Computed values

Task: estimate the TM result for β-O (space group R-3m) (+2% biaxial strain in the (0001) plane, other dimensions held).
Answer: highest spin moment of any atom 0.801 μB

Task: estimate the PET-OMat-S (machine-learned potential) result for Au2FeGeSe4 (space group Pmn21) (remark: not the ground state; doubtful: it relaxed to a cell whose proportions differ from the given one's by over 8%; without LO-TO splitting).
Answer: highest-frequency Γ mode without LO–TO splitting 240 1/cm

Q: What does DFT-HSE06 give for BaSrScRuO6 (space group #216) (remark: not the ground state)?
A: The E_f is -2.6 eV per atom.

Q: What does PET-MAD-S 1.6 (machine-learned potential) give for Pd2Ge (space group #129) ((001) plane strained biaxially by -2.4%)?
A: The strain-induced change in total energy is 13.62 meV per atom and the mean biaxial stress (tension positive) is -6.087 GPa.

Q: What does SG4 give for Cd4HgZnTe6 (space group P3m1)?
A: The bulk elastic modulus is 42 GPa.

Q: What does DFT-PBEsol give for B6P2AsSb3 (space group P3m1)?
A: The bulk elastic modulus is 126 GPa.

Q: What does DFT-HSE06 give for Rb2TeSeS4 (space group #1) (uniaxially strained by +1.2% along [001]) (remark: doubtful)?
A: The hole effective mass mh* harmonically averaged over directions is 1.653 m_0.

Q: What does DFT-r2SCAN give for ScCr4C4 (space group #87) (uniaxial strain ∥ [110]: +1%, transverse dimensions constant)?
A: The calculated E_gap is 0.0 eV.

Q: What does DFT-PBEsol give for gupeiite (Fe3Si) (NM calculation)?
A: The mean density of states in a window of roughly ±0.4 eV centred on EF is 2.261 states/eV per atom and the ΔE relative to the FM-initialized calculation is 307.6 meV per Fe atom.

Measurements on Cr2N (hexagonal, P-31m) find a formation enthalpy of -25.2 kcal/mol.
Task: estimate the DFT-PBEsol result for Cr2N (space group #141).
Answer: E_f -0.5 eV per atom

Q: What does MACE-MPA-0 (machine-learned potential) give for Mg4S2SeTe (space group P3m1)?
A: The wavenumber of the lowest-lying optical phonon at the Brillouin zone centre (negative if imaginary) is 39.20 1/cm.

Q: What does rMS-RPBEl give for Rb2Ag2HfO4 (space group #21)?
A: The hole effective mass mh* harmonically averaged over directions is 1.510 m_0.